Simulation summary

[HISS] GeF2 (P4/nmm): calculated band gap = 5.49 eV
[DFT-HSE06] TaNbV2Se6 (R3): calculated band gap = 0.00 eV
[HSE06+D3] ZrSnPtSe6 (P3m1), +3% biaxial strain in the (0001) plane, other dimensions held: calculated band gap = 0.59 eV
[DFT (LDA)] In6N3PAs2 (P3m1): calculated band gap = 0.00 eV